Simulation summary

crystal, case, theory, remark, quadrupole coupling C_Q of ¹⁷O [MHz], field-gradient asymmetry η
InGaZnO₄ in the amorphous state, "O atom (bonded to 2 In, 1 Ga and 1 Zn; 3.89 Å from the defect) at an O vacancy (charge 0; the missing O was bonded to 1 In and 3 Zn; nearest metals In at 1.6 Å, Zn at 1.8 Å, Zn at 2.2 Å, Zn at 2.6 Å and In at 3.2 Å)", DFT (r2SCAN), such values missed their lab check; a learned potential made the glass, 1.64, 0.53